DFT results

Crystal  Symmetry  Method  Remark  Result
Ni5Cu4  I4/mmm, tetragonal  PBEsol  doubtful  total magnetic moment per atom 0.06 μ_B/atom
Zr3TiO8  Cmmm, orthorhombic  LDA  doubtful: it includes the strain energy of another functional's geometry  formation enthalpy -3.62 eV atom⁻¹